{"compound": "S-site Pb in free-standing 2H-WS₂ single layer", "method": "r2SCAN+rVV10", "remark": "such values missed their lab check", "(+2/+1) charge transition level above the VBM [eV]": -0.68, "(+2/+1) charge transition level below the CBM [eV]": 2.65, "charge-state transition energy E(+2/+1) on the absolute vacuum scale [eV]": -6.63, "(+1/0) charge transition level above the VBM [eV]": 0.31, "(+1/0) charge transition level below the CBM [eV]": 1.67, "charge-state transition energy E(+1/0) on the absolute vacuum scale [eV]": -5.65}
{"compound": "amorphous In-Ga-Zn oxide (In:Ga:Zn = 2:1:1)", "system": "In atom (with a share of the trapped electrons; neighbours O at 2.12, 2.19, 2.26 and 2.32 Å; nearest metal Ga at 2.67 Å; 1.79 Å from the defect) at an O vacancy (charge 0; the missing O was bonded to 3 In and 1 Ga; nearest metals In at 1.8 Å, Ga at 1.9 Å, In at 2.6 Å, In at 3.4 Å and In at 3.6 Å)", "method": "r2SCAN", "remark": "not checked against measurements; a learned potential made the glass; with the core hole its sign may differ", "initial-state ΔBE(In 1s) vs. the In mean in the defect-free film [eV]": 0.17, "ΔEB(In 1s, initial state) with respect to the same site in the defect-free cell [eV]": 0.03}
{"compound": "amorphous In-Ga-Zn-O (In:Ga:Zn = 5:1:6)", "system": "Zn atom (bonded to 4 O; 2.55 Å from the defect) at an O vacancy holding two H (charge +2; as one H on metal and a hydroxyl; the missing O was bonded to 2 In and 1 Ga; nearest metals Ga at 1.7 Å, In at 2.1 Å, Zn at 3.2 Å, In at 3.3 Å and Zn at 3.4 Å)", "method": "r2SCAN", "remark": "such values missed their lab check; a learned potential made the glass", "⁶⁷Zn NQCC (C_Q) [MHz]": 11.7, "electric field gradient asymmetry parameter": 0.52}
{"compound": "gas-phase DEA channel Mo(CO)₃(NH₃) + e⁻ → Mo(CO)₃⁻ + NH₃", "method": "PBE0-D3(BJ)//ωB97X-D3(BJ)", "remark": "not checked against measurements", "thermodynamic threshold energy at 0 K [eV]": 0.01}
{"compound": "gas-phase dissociation AlMe2(OH) → AlMe(OH) + CH3", "method": "PBE0-D3(BJ)//ωB97X-D3(BJ)", "remark": "not checked against measurements", "dissociation energy at 0 K [eV]": 3.37}
{"compound": "ligand redistribution Al(CH₃)₂Cl(g) + AlH(CH₃)₂(g) → AlH(CH₃)Cl(g) + Al(CH₃)₃(g)", "method": "PW6B95-D3(BJ)//ωB97X-D3(BJ)", "remark": "not checked against measurements", "enthalpy change of the reaction at 298 K [kJ/mol]": 4.7}
{"compound": "amorphous In-Ga-Zn-O (In:Ga:Zn = 10:1:1)", "system": "In atom (bonded to 6 O at 2.10 to 2.27 Å), defect-free quenched configuration #4", "method": "r2SCAN with semicore states", "remark": "such values missed their lab check, which had only other elements; a learned potential made the glass", "¹¹⁵In NMR quadrupolar coupling parameter C_Q [MHz]": 151}
{"compound": "hydroxylated (1̄11)-oriented monoclinic ZrO₂ surface with 2.3 × 10¹⁴ terminal OH, 2.3 × 10¹⁴ bridging OH and 2.3 × 10¹⁴ H₂O per cm²", "system": "band of the wag of OH2 bonded to Zr (mixed with the rock of OH2 bonded to Zr; 3 modes per cell), in-plane cell area of 1.3 nm²", "method": "rev-vdW-DF2", "remark": "not checked against measurements", "integrated IR absorption intensity per cell, polarised along the surface normal [km/mol]": 190}
{"compound": "a-In-Zn-O (cation ratio In:Zn = 1:5)", "system": "O atom (bonded to 1 In and 3 Zn; 3.79 Å from the defect) at an O vacancy holding two H (charge 0; as two H on metals; the missing O was bonded to 1 In and 3 Zn; nearest metals Zn at 2.0 Å, Zn at 2.1 Å, In at 2.4 Å, Zn at 2.6 Å and Zn at 2.6 Å)", "method": "LAK on r2SCAN geometries", "remark": "such values missed their lab check; a learned potential made the glass", "¹⁷O quadrupolar coupling constant C_Q [MHz]": -2.39}
{"compound": "wurtzite aluminum nitride", "system": "Pt in an interstitial position, growth conditions chosen to minimise the dopant's formation energy, Pt chemical potential -0.25 eV referenced to the element", "method": "r2SCAN with HSE06 band edges", "remark": "a lower state may be missing; an unsure finite-size correction; not checked against measurements", "energy of formation for net charge +4 with the electron chemical potential at the VBM [eV]": 3.27, "energy of formation for net charge +3 with the electron chemical potential at the VBM [eV]": 3.76, "energy of formation for net charge +2 with the electron chemical potential at the VBM [eV]": 4.90}
{"compound": "the reaction Mo((CH3)3CNH2)(NH)* → Mo(NH)* + (CH3)3CNH2* on Mo/N-terminated β-Mo2N(001)", "method": "harmonic transition-state theory on r2SCAN+rVV10//rev-vdW-DF2", "remark": "the same calculation in rev-vdW-DF2 missed its lab check on barriers; no saddle, and the path may rise further", "200 °C forward rate constant, log10(k/s⁻¹)": 8.4, "300 °C forward rate constant, log10(k/s⁻¹)": 9.0, "400 °C forward rate constant, log10(k/s⁻¹)": 9.5}
{"compound": "alpha-alumina", "system": "Cl replacing O, q = +1, w/o free-carrier scattering, directional avg.", "method": "r2SCAN + T-matrix and Boltzmann transport", "remark": "this method missed its lab check on dopants that give free carriers; the defect's scattering is probably a little low", "κ_lat(300 K) at a defect concentration of 1×10¹⁷ cm⁻³ [W/(m·K)]": 39.5, "lattice thermal conductivity κL (300 K, 1e18 defects/cm³) [W/(m·K)]": 39.4, "lattice thermal conductivity at 300 K for a defect concentration of 1 × 10¹⁹ cm⁻³ [W/(m·K)]": 38.8, "lattice thermal conductivity at 300 K for a defect concentration of 1 × 10²⁰ cm⁻³ [W/(m·K)]": 34.0, "lattice thermal conductivity κL (300 K, 1e21 defects/cm³) [W/(m·K)]": 21.3}